We ran HSE06 (partly with r2SCAN force constants) + T-matrix on H on C's site in 3C-SiC [F-43m] (charge +3) (remark: not checked against measurements; the defect's scattering is probably a little low; a weak resonance can come from the cell's size; from a small supercell, whose images affect the defect strongly; rough, as an atom is too loosely held to be harmonic) and found that its phonon-scattering resonance frequency f_res is 4.6 THz.
We ran PBEsol (partly with r2SCAN force constants) + T-matrix on niobium at a substitutional site in Si (charge +1, Nb relaxed off the site) (remark: not checked against measurements; from a small supercell, whose images affect the defect strongly) and found that its phonon-scattering resonance frequency f_res is 2.7 THz.